Computed values

When AlBr3 [P21/c] is calculated with r2SCAN+rVV10, the energy separation between the two highest valence bands is 0.00 eV.

We ran r2SCAN+rVV10 on Sr6Se5 [C2/m] and found that its energy separation between the two highest valence bands is 2.69 eV.

When SbO(AsO4) [C2/c] is calculated with r2SCAN meta-GGA, the energy separation between the two highest valence bands is 0.10 eV.

When TlCu3Se2 [C2/m] is calculated with r2SCAN meta-GGA, the energy separation between the two highest valence bands is 0.01 eV.

We ran r2SCAN+rVV10 on gamma-copper(I) iodide and found that its energy separation between the two highest valence bands is 0.00 eV.

When mercuric oxide [P3_221] is calculated with r2SCAN+rVV10, the energy separation between the two highest valence bands is 0.22 eV.

We ran r2SCAN+rVV10 on C15H15NO3S [P-1] and found that its energy separation between the two highest valence bands is 0.00 eV.

We ran r2SCAN+rVV10 on Ba8RhAs3Br4 [R-3m] and found that its energy separation between the two highest valence bands is 0.00 eV.